- a-InGaZnO4 (cooling rate 270 K/ps), In atom (bonded to 6 O; to 5 O without the defect; 2.81 Å from the defect) at interstitial H (charge -1; as a hydroxyl; nearest metals In at 2.5 Å, In at 2.5 Å, In at 2.8 Å, Zn at 2.8 Å and In at 3.0 Å): LAK on r2SCAN geometries (remark: such values missed their lab check, which had only other elements; a learned potential made the glass; metals trap two of the electrons, and in HSE06 such forms are almost never as stable as charge +1) ¹¹⁵In quadrupolar coupling constant C_Q 206 MHz
- monoclinic HfO2, Sn_Hf-Vac_O, charge 0, on the O site with 3 Hf at 2.04 to 2.14 Å, atom: O with 3 Hf at 2.14 to 2.24 Å and 1 Sn at 2.38 Å, 2.4 Å from the defect: HSE06 ΔSCF on r2SCAN geometries (remark: such values missed their lab check) O 1s core-level shift relative to the same site in the perfect crystal -0.48 eV, O 1s core-level binding energy shift relative to the average over O sites in the perfect crystal -0.22 eV
- amorphous Al2O3/amorphous InGaZn4O7 heterostructure, Zn atom (bonded to 5 O at 1.96 to 2.25 Å; 2.4 Å into the amorphous InGaZn4O7 from the interface) in a stack: r2SCAN ΔSCF on HSE06 geometries (remark: atoms' shifts narrowly missed their lab check; one small model of the interface) Zn 2p core-level shift with respect to the mean binding energy in the a-InGaZn4O7 interior -0.24 eV
- the gas-phase dissociation AlMe3(PH3)⁻ → AlMe2(PH3)⁻ + CH3: ωB97M-V//ωB97X-D3(BJ) (remark: not checked against measurements; the ion is at best metastable; a dipole-bound anion wouldn't show in this basis) D(0 K) 2.77 eV
- ruthenium (0001) bearing a complete H adlayer in the fcc positions, C atom (in C3H7O; bonded to H, O and 2 C) of reacted acetone (turned into C3H7O (with H from the slab, on Ru)), adsorbate coverage of 0.99 per nm²: r2SCAN on r2SCAN+rVV10 geometries (remark: other products may be lower) ground-state Bader charge of C 0.46 e, Bader charge on core-ionised C, counting the hole's positive charge -0.60 e, Bader electrons gained by the adsorbate upon core-hole creation (overestimates the charge transfer) 0.44
- a-Si3N4 with an areal density of 4.3 per nm² for NH2 and 4.3 per nm² for NH, reaction N-H* + Ru(EtCp)2 → N-Ru(EtCp)* + EtCpH (Ru(EtCp)2 = bis(ethylcyclopentadienyl)ruthenium) at a full inhibitor layer of pivalic acid (bound by tBuCOOH + NH2* → C5H9O2* + NH3; 3.4 per nm²), less one molecule per cell,, supercell area of 1.16 nm²: r2SCAN+rVV10 (remark: one patch of a glass that a learned potential made; the slab has a lower form) r‡(H–C) for the reacting atoms 1.30 Å, r‡(Ru–N) for the reacting atoms 2.31 Å, r‡(N–H) for the reacting atoms 1.38 Å, shortest of 5 reacting Ru–C distances in the TS geometry 2.16 Å, longest of 5 reacting Ru–C distances in the TS geometry 2.87 Å
- quartz (SiO2) (space group P3221), S_O-F_i, charge -1, atom: F with 1 Si at 1.68 Å, part of the defect: PBEsol ΔSCF on r2SCAN geometries (remark: such values missed their lab check, which had only other elements) F 1s core-level shift with respect to F_O in the +1 charge state -6.45 eV
- P-doped silica glass (PSG, atomic P/Si = 1/8, Si32P4O74 supercell), one H2 molecule, lowest-energy site in one cell, centered 2.97 Å from the nearest atom of the pristine glass, shortest contact H–O 2.61 Å: r2SCAN on r2SCAN+rVV10 geometries (remark: not checked against measurements; the glass is a bond-switching model) energy of solution from the gas phase (negative if energetically favourable) -0.04 eV
- H_i near the a-Hf0.5Zr0.5O2/a-SiO2 interface, depth of 0.1 Å in amorphous Hf0.5Zr0.5O2 from interface 1, 1 O neighbor(s) in charge state +1, 1 Hf neighbor(s) in charge state -1: DFT-HSE06 (remark: one site in one model; its depth differs with its charge) total spin magnetic moment (q = +1) 0.00 μ_B, shortest interatomic distance from the H atom to a bonded neighbour, O, charge state +1 0.968 Å, Q(H) from IAO analysis, charge state +1 0.42 e
- surface scission of the Ni–CH3CH(CH3)NCHCHNC(CH3)CH3 bond, Ni(CH3CH(CH3)NCHCHNC(CH3)CH3)* → Ni* + CH3CH(CH3)NCHCHNC(CH3)CH3*, on NiSi(111) with mixed Ni/Si termination: rev-vdW-DF2 (remark: the saddle has no imaginary mode on a rigid slab; the barrier may be far too high, as the path may not begin at the reactant's lowest pose) Ni-N bond length in the transition state (breaking bond) 2.68 Å, net charge on the adsorbate at the saddle point (Bader partitioning) -1.57 e, ΔZPE‡ (forward) -0.01 eV
- the gas-phase dissociation ReBr4 → ReBr3 + Br: ωB97M-V//ωB97X-D3(BJ) (remark: not checked against measurements) BDE at 0 K 2.54 eV
- N_O with added H near the a-HfO2/a-InGaZn4O7 interface, in the amorphous InGaZn4O7, 0.5 Å away from interface 1: HISS (remark: one site in one model; not checked against measurements) Eb(H) at constant q = 0 (vs. free H atom, Eb > 0 means bound) 4.23 eV, dissociation energy for release of a free H atom, EF = E_CBM of a-InGaZn4O7 3.10 eV
- non-crystalline Ga-Zn oxide of metal composition Ga:Zn = 1:5, Zn atom (neighbours O at 1.88 and 1.92 Å; nearest metal Zn at 2.70 Å; 1.5 Å from the defect) with the most spin in its sphere at an O vacancy (charge +1; the missing O was bonded to 1 Ga and 2 Zn; nearest metals Zn at 1.5 Å, Zn at 1.8 Å, Ga at 2.9 Å, Zn at 3.0 Å and Zn at 3.5 Å): LAK on r2SCAN geometries (remark: not checked against measurements; a learned potential made the glass; it may ionize in a larger cell; the isotropic part lacks core polarization; this form is never the stable one in HSE06) isotropic value of the ⁶⁷Zn hyperfine A tensor 481 MHz, principal ⁶⁷Zn hyperfine coupling constant of smallest magnitude 470 MHz, principal ⁶⁷Zn HFCC (middle in magnitude) 472 MHz, ⁶⁷Zn hyperfine coupling Azz (largest-magnitude principal value) 499 MHz
- gas-phase reaction BiH2(OtBu) → BiH + tBuOH: ωB97M-V//PBE0-D3(BJ) (remark: not checked against measurements; spin-orbit coupling is treated only roughly) ΔrH(298 K) -6.9 kJ mol⁻¹, Gibbs free energy change of the reaction at 298 K and 1 bar -48 kJ mol⁻¹, Gibbs free energy change of the reaction at 500 K and 1 bar -76 kJ mol⁻¹, Gibbs free energy change of the reaction at 700 K and 1 bar -104 kJ mol⁻¹
- Si-I, Ar_i center, uncharged: DFT-PBEsol onsite force constant Φii of the argon atom along any direction 10.0 eV/Å²
- amorphous In-Ga oxide (In:Ga = 3:1), In atom (bonded to 5 O at 2.01 to 2.23 Å), defect-free, quenched sample 4: DFT-r2SCAN (remark: such values missed their lab check, which had only other elements; a learned potential made the glass) ¹¹⁵In quadrupolar coupling constant C_Q -287 MHz, ηQ 0.40
- the reaction MoO2(acac)2(g) + 1/3 HCOOH(g) → Mo(s) + 11/3 CH3CHO(g) + 3 CO(g), acac: acetylacetonate: optB88-vdW//rev-vdW-DF2 (remark: this method missed its lab check, putting depositions too far uphill) reaction energy without zero-point or thermal corrections 6.75 eV, ΔG_rxn (200 °C, each gas at 1 bar) 2.02 eV, ΔG_rxn (300 °C, each gas at 1 bar) 1.13 eV, ΔG_rxn (400 °C, each gas at 1 bar) 0.26 eV
- bare C54-TiSi2(001), C atom (bonded to 2 H, O and C) of intact adsorbed EtOH, coverage 0.64 per nm²: RPBE ΔSCF on r2SCAN+rVV10 geometries (remark: not checked against measurements; the thin slab distorts; the surface is metastable, as it has a lower form) core-level C 1s binding-energy shift (relative to C bonded to 2 H, O and C in gaseous EtOH, after adding the adsorbate-free surface's work function) -1.23 eV
- gas-phase dissociative ionization e⁻ + AsH2(SiMe3) → AsH(SiMe3)⁺ (rearranged) + H + 2 e⁻: B2GP-PLYP-D3(BJ)//ωB97X-D3(BJ) (remark: not checked against measurements) 0 K thermochemical threshold energy 10.45 eV
- TiZrPb2O6 (space group R3m), In_Pb center, at the 3a Wyckoff position with 9 O nearest neighbours, average distance 2.77 Å: r2SCAN with HSE06 band edges (remark: this method missed its lab check) highest stable charge state 1 e, minimum stable charge q_min -1 e
- ZB InP, Vac_In-Vac_P, charge -2, atom: P with 3 In at 2.52 to 2.53 Å, 2.2 Å from the defect: DFT-r2SCAN ground-state Bader charge of P -0.70 e, shift in the QTAIM atomic charge of P from its value in the defect-free crystal 0.12 e
- interstitially incorporated Pb in amorphous Si3N4, charge q = 0, average of all cells: HSE06 on r2SCAN geometries (remark: not checked against measurements; a learned potential made the glass; the guest binds to a flaw of the glass in some cells; a lower path may be missing) migration barrier over 10 Å from the lowest-energy site 6.82 eV
- cubic BAs (space group F-43m), O_As center, charge state -1, 2 unpaired electrons, off-center O, free-carrier scattering neglected, defect concentration 1 × 10²⁰ cm⁻³, 300 K, RTA: r2SCAN + T-matrix and Boltzmann transport (remark: this method missed its lab check on dopants that give free carriers; leaves out scattering by the defect's spin or reorientation) phonon frequency f_50 at 50% of the accumulated κph 2.1 THz, mean free path below which phonons carry 50% of the heat 500 nm
- perovskite SrTiO3 with 1 Ce for Ti in 8 formula units, stress-free, space group R3, pseudocubic axes a ≤ b ≤ c: r2SCAN+rVV10 (remark: not checked against measurements; the cell is polar, so this may be a frozen ferroelectric's response; omits the quantum motion that keeps real SrTiO3 non-polar; includes local shifts around the defects) ionic contribution to the polarization based on formal charges 23.7 μC/cm²
- Si2N2O, primary knock-on nitrogen atom, sinoite structure, c < b < a, PKA bonded to 3 Si, 200-atom supercell, 0 K, recoil along [0.34 0.45 -1], 51° from the direction to a bonded neighbor, impact parameter 1.3 Å with the Si atom 1.1 Å ahead, single trajectory, PKA energy 17.2 eV: RPBE on r2SCAN geometries (remark: not checked against measurements) maximum potential energy along the trajectory relative to the perfect crystal 13.79 eV
- the reaction Al(C2H5)3* → Al(C2H5)2* + C2H5* on Al-terminated RuAl(100): harmonic transition-state theory on RPBE//rev-vdW-DF2 log10(kf/s⁻¹) at 200 °C 6.3, log10(kf/s⁻¹) at 300 °C 7.6, log10(kf/s⁻¹) at 400 °C 8.5, log10 of the reverse rate constant in s⁻¹ at 300 °C, per site at unit coverages 6.4, log10 of the probability of reaction per surface impingement from the gas at 300 °C -9.6
- the reaction SiH3OC(CH3)(CHC(CH3)(O))* → acac* + SiH3* on Cu(111), acac: acetylacetonate: rev-vdW-DF2 (remark: not checked against measurements; a lower, chelated state may have been missed) reaction energy at infinite separation of the adsorbed species 0.03 eV
- gaseous HfF(OH)2⁻, anion of: fluorodihydroxohafnium: ωB97M-V//ωB97X-D3(BJ) spin multiplicity of the ground state 1
- subsurface interstitial N under the Al-terminated θ-CuAl2(001) surface, 1.4 N atoms/nm², most stable site 2.15 to 5 Å deep: rev-vdW-DF2 height h of N above the top atoms of the bare surface -3.58 Å, d_min(N–Al) 1.87 Å, partial charge on N from Bader analysis -2.39 e
- amorphous Al2SiO5, reaction Al-O + HF → Al-F + H-O of one molecule with one Al-O bond, at one 1.72 Å bond picked for a low transition state, with the attacked Al bonded to 4 O, and the leaving O to 1 Si and 1 Al at an angle of 121° to the bond: rev-vdW-DF2 on r2SCAN+rVV10 geometries (remark: not checked against measurements; a learned potential made the glass; the search is unsure in glasses with a metal) relative energy ΔE of the reactant complex (free gas + empty glass = 0) -0.43 eV
- gas-phase dissociative ionization e⁻ + AlMe3(AsH3) → AlMe3⁺ + AsH3 + 2 e⁻: B2GP-PLYP-D3(BJ)//ωB97X-D3(BJ) (remark: not checked against measurements) 0 K thermochemical threshold energy 9.22 eV
- amorphous In-Ga-Zn oxide (In:Ga:Zn = 1:1:4), 84 O atoms, defect-free, quenched sample 2: DFT-r2SCAN (remark: such values missed their lab check; a learned potential made the glass) mean absolute ¹⁷O NQCC (C_Q) over all O nuclei 2.97 MHz, mean absolute ¹⁷O quadrupolar coupling constant C_Q over the 22 sites coordinated by 3 metal atoms 4.37 MHz, mean absolute ¹⁷O quadrupolar coupling constant C_Q over the 62 sites coordinated by 4 metal atoms 2.47 MHz